Si6C3SnGe2 in Cm by GGA-PBE → DOS near EF (about ±0.4 eV) 0.083 states/eV per atom
Ti2CN in #166 by GGA-PBEsol (remark: doubtful: it includes the strain energy of another functional's geometry) → E_f -1.45 eV per atom
Ta2NbWC4 in #156, neutral point defect Vac_{W}, supercell size: 32 atoms, reference: pure elements by MACE-MPA-0 (machine-learned potential) → defect formation energy 3.07 eV
In3Ga3S2Se4 in #8, 2D slab, 2 monolayers by PBE+D3(BJ) → mean nearest-neighbor separation 2.509 angstrom, out-of-plane distance between the outermost atoms 13.27 angstrom, mean interlayer spacing ⟨d⟩ 8.092 angstrom
SnGe in P63/mmc, (11-20) surface, 6.2 Å film by GGA-PBE → DOS near EF (about ±0.2 eV) 0.643 states/eV per atom
PbBr2 in #156, neutral point defect Br_{Pb} (site 2 of 3), supercell of 36 atoms by optB88-vdW (remark: doubtful: the moment doesn't fit the electron count, so bands are partly filled on this k-mesh) → theoretical largest gap near EF 1.333 eV, theoretical highest occupied to lowest unoccupied eigenvalue gap 0.000 eV; vs experimental value: undoped PbBr2 (Pnma): band gap = 4.23 eV (from exciton spectrum)
Ga4B2Sb5P in #1 by PBE+D3 (remark: doubtful: the gap is so narrow that the bands may be inverted) → effective mass of electrons 0.29 m0
FeNbTe3 in #11 by SevenNet-l3i5 (machine-learned potential) (remark: doubtful: it includes the strain energy of another functional's geometry) → E_f -0.30 eV per atom
AlCu in #187, neutral point defect B_{i}, 36-atom supercell, Cu-rich conditions by vdW-DF-C09 (remark: doubtful: it includes the strain energy of another functional's geometry) → defect formation energy 1.53 eV
Bi2Se3, 2D slab, biaxial strain ε∥ = +1% by GGA-PBEsol → electron affinity χ 5.36 eV
TiNbCN in #123, neutral point defect Vac_{Ti}, supercell size: 32 atoms, reference: pure elements by GGA-PBE (remark: doubtful: it includes the strain energy of another functional's geometry) → defect formation energy 3.53 eV
YGa3 (0001) surface in #194, film thickness 4.5 Å by GGA-PBE (remark: doubtful: it includes the strain energy of another functional's geometry) → surface energy σ 0.83 J m⁻²